amorphous SiO2 with 4.1 OH per nm², reaction Ru(tmm)(CO)3 → Ru(tmm)(CO)2* + CO (Ru(tmm)(CO)3 = tricarbonyl(trimethylenemethane)ruthenium) at a full inhibitor layer of butanoic acid (bound by nPrCOOH + OH* → C4H7O2* + H2O; 3.4 per nm²), 1.45 nm² cell
functional: ωB97M-V//r2SCAN+rVV10
remark: not checked against measurements; one patch of a glass that a learned potential made; the slab has a lower form
ΔEr for forming the adsorbed products from the non-interacting reactants: 0.75 eV

Ir(111) with 3.9 Br/nm² on the terrace, etch step *IrBr2 + *Br → IrBr3(g) (the Ir is an adatom, and takes Br from the terrace), periodic surface cell, 1.02 nm² in area
functional: RPBE//r2SCAN+rVV10
remark: not checked against measurements
ΔE_rxn before desorption of the products: 0.03 eV

CCCC* → CCC* + C* on Si-terminated NiSi2(111)
functional: optB88-vdW//rev-vdW-DF2
remark: not checked against measurements; the surface itself rearranges
reaction energy for separately adsorbed reactants and products: 1.10 eV

adsorbed SiCl + adsorbed H → adsorbed HCl + adsorbed Si over Co(0001)
functional: rev-vdW-DF2
remark: not checked against measurements
reaction energy for separately adsorbed reactants and products: 1.73 eV

a-SiOCN containing 11 at.% H (Si40O40N18C10H14 cell), reaction Si-O + HF → Si-F + H-O of one molecule with one Si-O bond, local environment of one typical 1.63 Å bond: 2 O, 1 N and 1 C around the attacked Si, 2 Si around the departing O, with a 126° bond angle at the latter
functional: rev-vdW-DF2 on r2SCAN+rVV10 geometries
remark: the same calculation in r2SCAN+rVV10 missed its lab check on reaction energies; the glass is a bond-switching model; the attacked bond doesn't fully break
ΔE_rxn (vs. free molecule + empty glass, negative = favourable): 0.57 eV

surface reaction CH3C(C)C(CH2)CH3(ads) + O(ads) → CH3C(C)C(CH)CH3(ads) + OH(ads) on Ru(0001)
functional: rev-vdW-DF2
remark: not checked against measurements
reaction energy for separately adsorbed reactants and products: 0.17 eV

otherwise clean Si(001) surface in its 2×1 reconstruction under +1.5% in-plane strain, reaction Cl* + H* → HCl(g) (recombinative desorption) at neighbouring atoms of two dimers in one row (Si-Cl and Si-H), slab model with a 2.44 nm² lateral cell
functional: rev-vdW-DF2//r2SCAN+rVV10
remark: not checked against measurements
overall reaction energy, products separated: 2.42 eV

reaction chain-C6* → CCCCC* + C* on Al-terminated θ-CuAl2(001), chain-C6: a chain of bare carbon atoms
functional: RPBE//rev-vdW-DF2
remark: not checked against measurements; the surface itself rearranges
reaction energy for separately adsorbed reactants and products: -0.07 eV

amorphous Hf2Si2O5N2, reaction Hf-O + H2O → Hf-OH + H-O of one molecule with one Hf-O bond, at one 2.02 Å bond picked for a low transition state, with the attacked Hf bonded to 3 O and 2 N, and the leaving O to 3 Hf at angles of 122° and 133° to the bond
functional: rev-vdW-DF2 on r2SCAN+rVV10 geometries
remark: the same calculation in r2SCAN+rVV10 missed its lab check on reaction energies; a learned potential made the glass; other bonds change too; the search is unsure in glasses with a metal; the attacked bond doesn't fully break
ΔE_rxn (vs. free molecule + empty glass, negative = favourable): -1.80 eV

the reaction Si(CH3)(N(C(CH3)(NCH3))(CH3))* → SiN(C(CH3)(NCH3))(CH3)* + CH3* on Cu(111)
functional: r2SCAN+rVV10//rev-vdW-DF2
remark: not checked against measurements
reaction energy for separately adsorbed reactants and products: 0.77 eV

wurtzite CoO(0001) with 5.7 bridging OH per nm² (a model of cobalt's native oxide), reaction O-H* + HfCp(OMe)3 → O-Hf(C5H5)(OMe)2* + MeOH (HfCp(OMe)3 = (cyclopentadienyl)trimethoxohafnium), 1.40 nm² cell
functional: optB88-vdW//r2SCAN+rVV10
remark: not checked against measurements; this method nearly closes the oxide's gap
ΔEr for forming the adsorbed products from the non-interacting reactants: -1.85 eV
reaction energy including product desorption, relative to the separated reactants: -1.07 eV
desorption energy E_des of the gas-phase product: 0.78 eV

amorphous HfO2 film surface with an areal OH density of 6.7/nm², reaction OH* + Hthd → thd* + H2O (Hthd = 2,2,6,6-tetramethyl-3,5-heptanedione (enol)), 2.39 nm² of surface per supercell
functional: optB88-vdW//r2SCAN+rVV10
remark: not checked against measurements; one patch of a glass that a learned potential made
ΔEr for forming the adsorbed products from the non-interacting reactants: -1.55 eV

reaction Al(CH3CH(CH2)CH3)2(Cp)* → Al(CH3CH(CH2)CH3)(Cp)* + CH3CH(CH2)CH3* on Al-terminated Al3Ti(110)
functional: r2SCAN+rVV10//rev-vdW-DF2
remark: this method puts whole depositions too far uphill
reaction energy for separately adsorbed reactants and products: -0.76 eV

SiHCl2(a) → SiCl2(a) + H(a) on the Si-terminated (110) face of Mo3Si
functional: optB88-vdW//rev-vdW-DF2
remark: not checked against measurements
reaction energy for separately adsorbed reactants and products: 0.24 eV

organosilicate glass (SiCOH) with one methyl group to three Si (modelled as Si30C10O55H30), reaction Si-O + NH3 → Si-NH2 + H-O of one molecule with one Si-O bond, at one 1.63 Å bond picked for a low product, with the attacked Si bonded to 3 O and 1 C, and the leaving O to 2 Si at an angle of 151° to the bond
functional: rev-vdW-DF2 on r2SCAN+rVV10 geometries
remark: the same calculation in r2SCAN+rVV10 missed its lab check on reaction energies; the glass is a bond-switching model
ΔE_rxn (vs. free molecule + empty glass, negative = favourable): -0.20 eV

Ta3N5 in non-crystalline form, reaction Ta-N + H2O → Ta-OH + H-N of one molecule with one Ta-N bond, for cleavage of one 2.06 Å bond selected for a low transition-state energy, where the attacked Ta has 6 N neighbors and the departing N has 3 Ta neighbors, with angles of 103° and 119° to the bond at that N
functional: r2SCAN on r2SCAN+rVV10 geometries
remark: the same calculation in r2SCAN+rVV10 missed its lab check on reaction energies; a learned potential made the glass; other bonds change too; the search is unsure in glasses with a metal; the attacked bond doesn't fully break
ΔE_rxn (vs. free molecule + empty glass, negative = favourable): -0.58 eV

surface reaction AlH2* → AlH* + H* on the Al-terminated γ-TiAl(110) surface
functional: RPBE//rev-vdW-DF2
remark: this method puts whole depositions too far uphill
reaction energy for separately adsorbed reactants and products: -0.46 eV

CH3CHCCCH2_ads → CH3CCCCH2_ads + H_ads step on the Ru/Si-terminated surface of CsCl-type RuSi(110)
functional: optB88-vdW//rev-vdW-DF2
remark: not checked against measurements
reaction energy for separately adsorbed reactants and products: 0.96 eV

reaction Co(tmeda)Cl2* → CoCl2* + tmeda* on Co/Si-terminated CoSi(100), tmeda: tetramethylethylenediamine
functional: r2SCAN+rVV10//rev-vdW-DF2
remark: this method puts whole depositions too far uphill; the energy of spin polarization is rev-vdW-DF2's; the slab's lower magnetic state isn't used
reaction energy for separately adsorbed reactants and products: -0.17 eV

bare Mo(110), reaction Hacac → acac* + H* (by O-H scission; Hacac = acetylacetone (enol)), 1.12 nm² cell
functional: optB88-vdW//r2SCAN+rVV10
remark: not checked against measurements
ΔEr for forming the adsorbed products from the non-interacting reactants: -3.25 eV

surface dissociation step C2H5* + * → CH3CH* + H* on Al/Ir-terminated IrAl(110)
functional: RPBE//rev-vdW-DF2
remark: not checked against measurements
reaction energy for separately adsorbed reactants and products: 0.00 eV

surface dissociation step H2(ad) → 2 H(ad) on tungsten(110)
functional: rev-vdW-DF2
remark: not checked against measurements
reaction energy for separately adsorbed reactants and products: -1.03 eV

the reaction CH3NCH2* → CH3NCH* + H* on Si/Ti-terminated C54-TiSi2(131) (axes a < b < c)
functional: RPBE//rev-vdW-DF2
remark: not checked against measurements
reaction energy for separately adsorbed reactants and products: 0.22 eV

surface dissociation step CH3CH(CH2)CH3* + * → CH3C(CH2)CH3* + H* on Al/Sc-terminated Al3Sc(111)
functional: r2SCAN+rVV10//rev-vdW-DF2
remark: not checked against measurements
reaction energy for separately adsorbed reactants and products: 0.21 eV

amorphous Al2O3 film surface with an areal OH density of 7.2/nm², reaction O-H* + Mo(PhEt)2 → O-Mo(PhEt)(PhEt·H)* (Mo(PhEt)2 = bis(ethylbenzene)molybdenum) at a full inhibitor layer of acetic acid (bound by AcOH + OH* → C2H3O2* + H2O; 5.4 per nm²), less one molecule per cell,, 1.11 nm² of surface per supercell
functional: rev-vdW-DF2//r2SCAN+rVV10
remark: not checked against measurements; a surface atom is drawn up, over an unknown barrier; one patch of a glass that a learned potential made; the reference layer relaxed to a lower form; the slab has a lower form
ΔEr for forming the adsorbed products from the non-interacting reactants: 1.50 eV

reaction Zn(C2H5)(acac)* → Zn(acac)* + C2H5* on Ni(111), acac: acetylacetonate
functional: RPBE//rev-vdW-DF2
remark: this method puts whole depositions too far uphill
reaction energy for separately adsorbed reactants and products: -0.86 eV

surface dissociation step SiHCl3* + * → SiHCl2* + Cl* on Ni/Si-terminated NiSi(111)
functional: rev-vdW-DF2
remark: not checked against measurements
reaction energy for separately adsorbed reactants and products: -1.39 eV

H-terminated Ge(001)-(2×1) under +1.5% biaxial strain, reaction H* + H* → H2(g) (recombinative desorption; both atoms leave one Ge atom) with both atoms from the first of two neighbouring top atoms that aren't dimerised (GeH-H and GeH-H), slab model with a 2.64 nm² lateral cell
functional: ωB97M-V//r2SCAN+rVV10 with a CCSD(T) cluster correction
remark: not checked against measurements
overall reaction energy, products separated: 1.16 eV
energy of reaction to the adsorbed products (desorption not included): 1.19 eV

reaction Ti(CH2)* → Ti* + CH2* on Si-terminated TiSi(210) (axes b < c < a)
functional: r2SCAN+rVV10//rev-vdW-DF2
remark: this method puts whole depositions too far uphill
reaction energy for separately adsorbed reactants and products: 0.28 eV

NH2/NH-terminated amorphous Si3N4 (4.3 NH2/nm², 4.3 NH/nm²), reaction N-H* + Ru(C6H6)(chd) → N-Ru(C6H6)(chd·H)* (Ru(C6H6)(chd) = (benzene)(1,3-cyclohexadiene)ruthenium), 1.16 nm² of surface per supercell
functional: r2SCAN+rVV10
remark: not checked against measurements; its edge-sharing tetrahedra may be unusually reactive; one patch of a glass that a learned potential made; other bonds change too; the slab has a lower form
ΔEr for forming the adsorbed products from the non-interacting reactants: 0.01 eV

GeS2 in non-crystalline form, reaction Ge-S + H2O → Ge-OH + H-S of one molecule with one Ge-S bond, site-averaged over 3 representative bonds
functional: PBE0-D3(BJ) on r2SCAN+rVV10 geometries
remark: the same calculation in r2SCAN+rVV10 missed its lab check on reaction energies; a learned potential made the glass
ΔE_rxn (vs. free molecule + empty glass, negative = favourable): 0.44 eV

CH2OH(a) → HCHO(a) + H(a) on the Al-terminated (110) face of Al3Ta
functional: RPBE//rev-vdW-DF2
remark: not checked against measurements
reaction energy for separately adsorbed reactants and products: 0.29 eV